Calculated properties

Compound  Case  Method  Remark  Harmonic wavenumber [cm-1]  Harmonic wavenumber with D in place of H [cm-1]
α-cristobalite SiO2(101) with 4.9 single silanols per nm²  band of the O-H stretch of hydrogen-bonded OH bonded to Si (the higher in wavenumber of 2 such; one mode per cell) at the reacting site after the step O-H* + SiMe3(OEt) → O-SiMe2(OEt)* + CH4, 1.6 nm² cell  r2SCAN+rVV10  such values missed their lab check in r2SCAN+rVV10; the product may have lower forms  3558  2595
β-Si3N4(0001) with 6.0 NH2 and 6.0 NH per nm²  band of the rock of NH2 bonded to Si (the lower in wavenumber of 2 such; one mode per cell) at the reacting site after the step Ru(chd)(CO)3 → Ru(chd)(CO)2* + CO (chd = 1,3-cyclohexadiene), 1.5 nm² cell  r2SCAN+rVV10  such values missed their lab check in r2SCAN+rVV10; the product may have lower forms  841  680